Calculated properties

Si(CH₃)(OC(CH₃)(CHC(CH₃)(O)))(ads) on Mo(110) | rev-vdW-DF2 (remark: this method missed its lab check) | formation energy referenced to gas-phase CH₄, SiH₄, H₂O and H₂ 1.63 eV
AlH₂ adsorbed on the Al/Ni-terminated NiAl(110) surface | RPBE//rev-vdW-DF2 (remark: the same calculation in rev-vdW-DF2 missed its lab check) | formation energy using bulk aluminum and the gas-phase H₂ molecule as references -0.36 eV